First-principles data

At the HSEsol level, Ge1 In14 S16 Se16 Sr8 Zn1 (space group Pm, No. 6) shows a calculated band gap of 2.51 eV.
According to DFT (r2SCAN), X1-La2SiO5 has a calculated band gap of 5.11 eV. When La2SiO5 (P21/c) is measured, the optical gap is 4.94 eV (undoped, indirect Tauc plot, diffuse reflectance).
At the hybrid DFT (HSE06) level, Lu2O2Te (space group Pnma) shows a calculated band gap of 2.76 eV.
According to hybrid DFT (HSE06), Mg1 O6 Pb1 Te1 (space group P321, No. 150) has a calculated band gap of 2.68 eV.
According to DD-r2SCANH with spin-orbit coupling, Cd6 S1 Te5 (space group Cm, No. 8) has a calculated band gap of 1.49 eV.
At the G0W0 with spin-orbit coupling level, As1 Be1 K1 (space group P6_3/mmc, No. 194) shows a calculated band gap of 2.17 eV.
According to HSEsol, Bi1 La3 O6 (space group Ia-3, No. 206) has a calculated band gap of 3.41 eV.
According to DFT (r2SCAN), olivine-type CaYGaO4 (space group Pnma, No. 62) has a calculated band gap of 4.31 eV.